With transition-state theory on HSE06-D3(BJ)//r²SCAN+rVV10, we obtain for trichloro(cyclopentadienyl)hafnium adsorbed on a-TiO₂ with a surface OH coverage of 4.1 per nm² (lateral cell area: 1.46 nm²) (remark: not checked against measurements; one patch of a glass that a learned potential made) a Arrhenius activation energy of molecular desorption (250 °C) of 1.89 eV, a log10 of the rate constant of molecular desorption in s⁻¹ (150 °C) of -3.3, a log10 of the rate constant of molecular desorption in s⁻¹ (250 °C) of 1.0, a log10 of the rate constant of molecular desorption in s⁻¹ (350 °C) of 3.9 and a log10 of the rate constant of molecular desorption in s⁻¹ (450 °C) of 6.0.
Calculations on trimethylamine adsorbed on pristine Ru(0001) (lateral cell area: 1.01 nm²) with transition-state theory on rev-vdW-DF2//r²SCAN+rVV10 (remark: this method missed its lab check on desorption) yield a Arrhenius activation energy of molecular desorption (250 °C) of 1.19 eV, a log10 of the rate constant of molecular desorption in s⁻¹ (150 °C) of 2.8, a log10 of the rate constant of molecular desorption in s⁻¹ (250 °C) of 5.5, a log10 of the rate constant of molecular desorption in s⁻¹ (350 °C) of 7.3 and a log10 of the rate constant of molecular desorption in s⁻¹ (450 °C) of 8.6.
Calculations on MoO2Cl2 adsorbed on a full inhibitor layer of butylamine (bound by BuNH2 + OH* → C4H10N* + H2O; 3.6 per nm²), less one molecule per cell, on a-Al₂O₃ with a surface OH coverage of 7.2 per nm² (lateral cell area: 1.11 nm²) with transition-state theory on rev-vdW-DF2//r²SCAN+rVV10 (remark: not checked against measurements; one patch of a glass that a learned potential made; the slab has a lower form; with estimated vibrations) yield a Arrhenius activation energy of molecular desorption (400 °C) of 1.05 eV, a log10 of the rate constant of molecular desorption in s⁻¹ (250 °C) of 7.7, a log10 of the rate constant of molecular desorption in s⁻¹ (400 °C) of 10.0 and a log10 of the rate constant of molecular desorption in s⁻¹ (550 °C) of 11.5.
Calculations on trichloro(propyl)silane adsorbed on bare TiN(100) (1.16 nm² cell) with transition-state theory on rev-vdW-DF2//r²SCAN+rVV10 (remark: not checked against measurements) yield a Arrhenius activation energy of molecular desorption (250 °C) of 1.52 eV, a log10 of the rate constant of molecular desorption in s⁻¹ (150 °C) of 0.6, a log10 of the rate constant of molecular desorption in s⁻¹ (250 °C) of 4.1, a log10 of the rate constant of molecular desorption in s⁻¹ (350 °C) of 6.4 and a log10 of the rate constant of molecular desorption in s⁻¹ (450 °C) of 8.1.
Calculations on MoCl5 adsorbed on a full inhibitor layer of tris(dimethylamino)(methyl)silane (bound by SiMe(NMe2)3 + H* → SiC5H15N2* + C2H7N; 1.4 per nm²), less one molecule per cell, on a-SiO₂ with a surface OH coverage of 4.1 per nm² (lateral cell area: 1.45 nm²) with transition-state theory on HSE06-D3(BJ)//r²SCAN+rVV10 (remark: not checked against measurements; one patch of a glass that a learned potential made; the slab has a lower form; with estimated vibrations) yield a Arrhenius activation energy of molecular desorption (400 °C) of 1.28 eV, a log10 of the rate constant of molecular desorption in s⁻¹ (250 °C) of 6.0, a log10 of the rate constant of molecular desorption in s⁻¹ (400 °C) of 8.8 and a log10 of the rate constant of molecular desorption in s⁻¹ (550 °C) of 10.5.
With transition-state theory on r²SCAN+rVV10, we obtain for HfCl4 adsorbed on a full inhibitor layer of (dimethylamino)trimethylsilane (bound by SiMe3(NMe2) + H* → SiC3H9* + C2H7N; 2.5 per nm²), less one molecule per cell, on a-HfO₂ with a surface OH coverage of 6.7 per nm² (lateral cell area: 1.19 nm²) (remark: not checked against measurements; one patch of a glass that a learned potential made; with estimated vibrations) a Arrhenius activation energy of molecular desorption (250 °C) of 2.39 eV, a log10 of the prefactor of molecular desorption in s⁻¹ (250 °C) of 18.2, a log10 of the rate constant of molecular desorption in s⁻¹ (150 °C) of -10.3, a log10 of the rate constant of molecular desorption in s⁻¹ (250 °C) of -4.9 and a log10 of the rate constant of molecular desorption in s⁻¹ (350 °C) of -1.2.
With transition-state theory on r²SCAN+rVV10, we obtain for SiHCl3 adsorbed on a-Si₃N₄ with 4.3 NH₂/nm² and 4.3 NH/nm² (lateral cell area: 1.16 nm²) (remark: not checked against measurements; includes a surface proton's move; one patch of a glass that a learned potential made; the slab has a lower form) a Arrhenius activation energy of molecular desorption (250 °C) of 0.81 eV, a log10 of the prefactor of molecular desorption in s⁻¹ (250 °C) of 18.0, a log10 of the rate constant of molecular desorption in s⁻¹ (150 °C) of 8.3, a log10 of the rate constant of molecular desorption in s⁻¹ (250 °C) of 10.2, a log10 of the rate constant of molecular desorption in s⁻¹ (350 °C) of 11.4 and a log10 of the rate constant of molecular desorption in s⁻¹ (450 °C) of 12.3.
With transition-state theory on optB88-vdW//r²SCAN+rVV10, we obtain for acetylacetone (enol) adsorbed on pristine W(110) (lateral cell area: 1.13 nm²) (remark: not checked against measurements) a Arrhenius activation energy of molecular desorption (250 °C) of 2.45 eV, a log10 of the rate constant of molecular desorption in s⁻¹ (150 °C) of -8.5, a log10 of the rate constant of molecular desorption in s⁻¹ (250 °C) of -2.9, a log10 of the rate constant of molecular desorption in s⁻¹ (350 °C) of 0.9 and a log10 of the rate constant of molecular desorption in s⁻¹ (450 °C) of 3.6.
With transition-state theory on optB88-vdW//r²SCAN+rVV10, we obtain for RuO4 adsorbed on a full inhibitor layer of hexanethiol (bound by HexSH → C6H13S* + ½ H2; 6.1 per nm²) on bare Cu(111) (1.48 nm² cell) (remark: not checked against measurements; the adsorbed precursor has a lower state, perhaps behind a barrier; with estimated vibrations) a Arrhenius activation energy of molecular desorption (250 °C) of 0.67 eV, a log10 of the rate constant of molecular desorption in s⁻¹ (150 °C) of 7.4, a log10 of the rate constant of molecular desorption in s⁻¹ (250 °C) of 9.0 and a log10 of the rate constant of molecular desorption in s⁻¹ (350 °C) of 10.0.
With transition-state theory on rev-vdW-DF2//r²SCAN+rVV10, we obtain for Mo(CO)6 adsorbed on a full inhibitor layer of 2,2,6,6-tetramethyl-3,5-heptanedione (enol) (bound by Hthd → C11H19O2* + ½ H2; 1.3 per nm²), less one molecule per cell, on pristine Mo(110) (lateral cell area: 1.54 nm²) (remark: not checked against measurements; the adsorbed molecule has taken so much charge that it has all but reacted; with estimated vibrations) a Arrhenius activation energy of molecular desorption (250 °C) of 4.84 eV, a log10 of the rate constant of molecular desorption in s⁻¹ (150 °C) of -37.1, a log10 of the rate constant of molecular desorption in s⁻¹ (250 °C) of -26.1 and a log10 of the rate constant of molecular desorption in s⁻¹ (350 °C) of -18.6.
Calculations on (cyclopentadienyl)trimethoxohafnium adsorbed on wurtzite CoO(0001) with 5.7 bridging OH per nm² (a model of cobalt's native oxide) (1.40 nm² cell) with transition-state theory on HSE06-D3(BJ)//r²SCAN+rVV10 (remark: not checked against measurements; includes a rearrangement of the surface) yield a Arrhenius activation energy of molecular desorption (250 °C) of 1.94 eV, a log10 of the rate constant of molecular desorption in s⁻¹ (150 °C) of 0.5, a log10 of the rate constant of molecular desorption in s⁻¹ (250 °C) of 5.0, a log10 of the rate constant of molecular desorption in s⁻¹ (350 °C) of 7.9 and a log10 of the rate constant of molecular desorption in s⁻¹ (450 °C) of 10.1.